Relaxed structures from a DFT study of a vacancy of Ge next to interstitial H in GeO2 (P3121)

They can include metastable forms, forms that only their symmetry keeps from distorting, and reference structures, such as a clean host or a free molecule. Many lattices were held, and may come from another functional. Learned potentials proposed many of the starting structures, and made any amorphous part.

A supercell with the defect (23 Ge, 1 H and 48 O atoms, charge -1), relaxed in r2SCAN:
72
Lattice="0 -8.6383 -5.6746 0 8.6383 -5.6746 9.9746 0 5.6746" pbc="T T T"
Ge 2.255 0.026 -9.468
O 1.284 -1.322 -8.968
O 0.661 -3.806 -8.104
O 3.159 0.458 -8.032
Ge 1.398 -2.321 -7.544
Ge 3.834 1.982 -7.509
O 0.538 1.818 -7.056
O 3.033 -2.612 -7.019
O 5.473 1.656 -7.009
O 0.418 6.97 -6.352
O 0.522 -1.62 -6.201
O 2.996 2.714 -6.152
O 5.644 -1.802 -6.137
Ge 1.336 -6.253 -5.71
Ge 3.981 -1.95 -5.686
Ge 6.474 2.205 -5.678
Ge 1.331 2.495 -5.648
O 0.71 -4.72 -5.186
O 3.357 -0.379 -5.184
O 0.675 4.051 -5.166
O 5.842 3.674 -4.99
O 6.66 0.845 -4.604
O 1.163 -7.377 -4.373
O 8.618 -1.547 -4.437
O 3.766 -3.006 -4.29
O 1.238 1.335 -4.331
O 3.669 5.455 -4.303
O 8.251 -2.944 -4.165
Ge 2.27 -0.004 -3.855
Ge 4.745 -4.351 -3.78
Ge 7.437 -0.402 -3.679
Ge 4.782 4.238 -3.709
O 1.287 -1.371 -3.422
O 3.696 -5.647 -3.261
O 3.721 2.918 -3.252
O 8.696 2.986 -3.3
O 6.087 -1.301 -3.042
O 0.886 -3.951 -2.489
O 5.727 -4.028 -2.354
O 8.37 0.33 -2.385
O 3.176 0.354 -2.389
O 5.7 4.69 -2.317
Ge 1.362 -2.347 -1.944
Ge 3.839 1.875 -1.859
Ge 8.851 1.937 -1.909
Ge 6.322 -2.493 -1.782
Ge 6.604 6.155 -1.823
O 0.554 1.82 -1.497
O 8.222 5.882 -1.508
O 3.019 -2.574 -1.386
O 8.015 -2.615 -1.373
O 5.501 1.628 -1.379
H 9.431 6.687 -0.868
O 8.035 -5.956 -0.616
O 7.984 2.529 -0.513
O 3.022 2.56 -0.469
O 5.528 -1.924 -0.338
Ge 8.861 -1.932 0.005
Ge 6.34 2.299 0.011
Ge 3.829 -2.037 0.063
O 8.191 -0.412 0.529
O 5.729 3.85 0.519
O 3.32 -0.441 0.57
O 8.697 -3.025 1.349
O 6.164 1.253 1.401
Ge 9.612 4.542 1.845
Ge 9.724 -4.308 1.917
Ge 7.199 -0.058 1.941
O 8.663 3.131 2.297
O 6.201 -1.35 2.507
O 8.242 0.483 3.245
Ge 8.874 2.05 3.658

A supercell with the defect (23 Ge, 1 H and 48 O atoms, charge -1), relaxed in HSE06:
72
Lattice="0 -8.6383 -5.6746 0 8.6383 -5.6746 9.9746 0 5.6746" pbc="T T T"
Ge 2.264 0.016 -9.462
O 1.308 -1.319 -8.941
O 0.664 -3.795 -8.112
O 3.158 0.481 -8.045
Ge 1.394 -2.327 -7.537
Ge 3.824 1.989 -7.505
O 3.011 -2.615 -6.996
O 5.444 1.66 -6.986
O 0.512 1.825 -7.029
O 0.377 6.967 -6.39
O 5.616 -1.81 -6.163
O 0.504 -1.644 -6.209
O 2.971 2.708 -6.165
Ge 1.322 -6.279 -5.706
Ge 3.974 -1.962 -5.685
Ge 6.474 2.18 -5.682
Ge 1.324 2.49 -5.64
O 0.708 -4.76 -5.17
O 3.355 -0.405 -5.175
O 0.67 4.031 -5.144
O 5.846 3.61 -4.944
O 6.737 0.794 -4.677
O 1.178 -7.404 -4.382
O 8.647 -1.568 -4.394
O 3.79 -3.017 -4.299
O 1.261 1.326 -4.342
O 3.694 5.432 -4.337
O 8.286 -2.938 -4.144
Ge 2.278 -0.008 -3.859
Ge 4.755 -4.352 -3.776
Ge 7.468 -0.411 -3.685
Ge 4.782 4.227 -3.709
O 1.304 -1.363 -3.416
O 8.714 2.991 -3.281
O 3.715 -5.632 -3.239
O 3.71 2.943 -3.224
O 6.122 -1.291 -3.042
O 0.881 -3.933 -2.506
O 5.731 -4 -2.369
O 3.183 0.372 -2.412
O 8.365 0.351 -2.401
O 5.693 4.711 -2.337
Ge 1.346 -2.341 -1.951
Ge 3.823 1.881 -1.86
Ge 8.846 1.94 -1.903
Ge 6.324 -2.48 -1.789
Ge 6.585 6.163 -1.832
O 0.52 1.808 -1.473
O 8.191 5.896 -1.504
O 2.986 -2.56 -1.372
O 7.996 -2.611 -1.35
O 5.473 1.645 -1.373
H 9.395 6.672 -0.907
O 8 -5.95 -0.649
O 2.993 2.533 -0.478
O 7.956 2.513 -0.53
O 5.503 -1.922 -0.37
Ge 8.859 -1.946 0.01
Ge 6.327 2.289 0.006
Ge 3.823 -2.046 0.054
O 8.2 -0.438 0.545
O 5.725 3.823 0.537
O 3.319 -0.471 0.592
O 8.719 -3.045 1.336
O 6.173 1.229 1.373
Ge 9.732 -4.319 1.914
Ge 7.202 -0.062 1.932
Ge 9.619 4.534 1.855
O 8.684 3.131 2.309
O 6.214 -1.343 2.504
O 8.229 0.501 3.223
Ge 8.861 2.048 3.658

A supercell with the defect (23 Ge, 1 H and 48 O atoms, charge -1), relaxed in PBEsol:
72
Lattice="0 -8.6383 -5.6746 0 8.6383 -5.6746 9.9746 0 5.6746" pbc="T T T"
Ge 2.262 0.035 -9.468
O 1.287 -1.328 -8.988
O 0.674 -3.808 -8.085
O 3.153 0.455 -8.014
Ge 1.412 -2.31 -7.544
Ge 3.831 1.989 -7.501
O 0.548 1.828 -7.063
O 3.052 -2.61 -7.023
O 5.478 1.65 -7.013
O 0.349 6.955 -6.388
O 0.537 -1.594 -6.2
O 5.663 -1.797 -6.123
O 3.004 2.73 -6.137
Ge 1.336 -6.246 -5.711
Ge 3.992 -1.946 -5.678
Ge 6.47 2.204 -5.671
Ge 1.33 2.501 -5.64
O 0.702 -4.706 -5.204
O 3.379 -0.362 -5.188
O 0.678 4.065 -5.162
O 5.854 3.695 -5.002
O 6.621 0.847 -4.582
O 1.157 -7.367 -4.365
O 8.611 -1.548 -4.449
O 3.768 -2.998 -4.274
O 1.231 1.335 -4.323
O 3.659 5.463 -4.289
O 8.25 -2.932 -4.157
Ge 2.281 -0.002 -3.855
Ge 4.752 -4.35 -3.773
Ge 7.435 -0.397 -3.671
Ge 4.786 4.243 -3.712
O 1.301 -1.381 -3.442
O 3.693 -5.651 -3.268
O 3.72 2.917 -3.266
O 8.686 2.996 -3.306
O 6.08 -1.299 -3.031
O 0.912 -3.963 -2.493
O 8.383 0.331 -2.379
O 3.176 0.353 -2.375
O 5.733 -4.041 -2.336
O 5.701 4.682 -2.307
Ge 1.354 -2.339 -1.941
Ge 3.84 1.884 -1.858
Ge 8.853 1.949 -1.906
Ge 6.33 -2.496 -1.772
Ge 6.604 6.156 -1.823
O 0.566 1.817 -1.507
O 8.223 5.853 -1.505
O 3.021 -2.568 -1.387
O 8.031 -2.628 -1.375
O 5.509 1.628 -1.386
H 9.344 6.613 -0.95
O 8.047 -5.969 -0.594
O 7.994 2.539 -0.498
O 3.031 2.577 -0.46
O 5.539 -1.928 -0.318
Ge 8.874 -1.926 0.004
Ge 6.341 2.301 0.014
Ge 3.83 -2.032 0.066
O 8.193 -0.397 0.51
O 5.736 3.863 0.515
O 3.333 -0.422 0.564
O 8.705 -3 1.371
O 6.157 1.256 1.411
Ge 9.733 -4.301 1.92
Ge 7.207 -0.057 1.934
Ge 9.617 4.55 1.861
O 8.653 3.138 2.302
O 6.202 -1.35 2.502
O 8.253 0.472 3.248
Ge 8.876 2.049 3.661

A supercell with the defect (23 Ge, 1 H and 48 O atoms, charge -1), relaxed in RPBE:
72
Lattice="0 -8.6383 -5.6746 0 8.6383 -5.6746 9.9746 0 5.6746" pbc="T T T"
Ge 2.243 0.034 -9.478
O 1.271 -1.356 -9.026
O 0.673 -3.839 -8.078
O 3.149 0.421 -8.006
Ge 1.426 -2.324 -7.558
Ge 3.831 1.973 -7.505
O 0.569 1.819 -7.089
O 3.079 -2.63 -7.04
O 5.497 1.633 -7.03
O 0.43 7.055 -6.367
O 0.559 -1.56 -6.215
O 5.698 -1.781 -6.096
O 3.023 2.748 -6.13
Ge 1.35 -6.222 -5.71
Ge 4.006 -1.936 -5.681
Ge 6.465 2.226 -5.668
Ge 1.33 2.518 -5.65
O 0.729 -4.664 -5.197
O 3.392 -0.332 -5.201
O 0.676 4.1 -5.181
O 5.857 3.753 -5.037
O 8.574 -1.528 -4.493
O 6.534 0.904 -4.508
O 1.121 -7.362 -4.365
O 3.736 -2.993 -4.269
O 1.196 1.345 -4.322
O 3.634 5.478 -4.263
O 8.21 -2.933 -4.189
Ge 2.271 0.007 -3.864
Ge 4.733 -4.354 -3.774
Ge 7.393 -0.383 -3.675
Ge 4.786 4.25 -3.707
O 1.277 -1.384 -3.464
O 3.656 -5.664 -3.283
O 3.724 2.893 -3.287
O 8.658 3 -3.32
O 6.036 -1.297 -3.021
O 0.906 -3.967 -2.462
O 3.174 0.326 -2.364
O 8.394 0.308 -2.381
O 5.728 -4.068 -2.324
O 5.717 4.648 -2.286
Ge 1.376 -2.33 -1.944
Ge 3.858 1.867 -1.859
Ge 8.855 1.944 -1.915
Ge 6.327 -2.508 -1.765
Ge 6.636 6.139 -1.811
O 0.597 1.816 -1.522
O 8.267 5.848 -1.515
O 3.052 -2.587 -1.392
O 8.048 -2.644 -1.393
O 5.539 1.59 -1.389
H 9.449 6.739 -0.884
O 8.078 -5.99 -0.563
O 3.059 2.603 -0.456
O 8.018 2.56 -0.488
O 5.567 -1.916 -0.289
Ge 8.885 -1.906 -0.011
Ge 6.353 2.302 0.021
Ge 3.841 -2.019 0.078
O 3.347 -0.386 0.549
O 8.198 -0.366 0.499
O 5.743 3.881 0.509
O 8.679 -2.984 1.364
O 6.143 1.264 1.437
Ge 9.72 -4.284 1.929
Ge 7.199 -0.069 1.945
Ge 9.596 4.549 1.858
O 8.623 3.123 2.298
O 6.174 -1.363 2.508
O 8.271 0.426 3.275
Ge 8.888 2.026 3.664
